First-principles data

| Compound | Symmetry | Case | Functional | Remark | Density of electronic states g(E) within roughly 0.2 eV on either side of the Fermi level [states/eV per atom] |
|---|---|---|---|---|---|
| La2Ir2Cu | Immm | (100)-oriented surface, 8.6 Å film | PBEsol | doubtful | 0.703 |